Simulation summary

crystal & space group & case & theory & remark & highest-frequency Γ mode without LO–TO splitting [cm⁻¹] \\
\hline
In5PAs2Sb2 & C2/m & +2.25% shear strain between [001] and [010] & DFT-PBEsol & without LO-TO splitting & 227 \\
Sc2Si2Se7 & C2/m & - & DFT-PBEsol & without LO-TO splitting & 418 \\
Cu2HgPbS4 & I-42m & - & DFT-r2SCAN & without LO-TO splitting & 296 \\
CoNbVO6 & P1 & - & DFT-PBEsol & without LO-TO splitting & 853 \\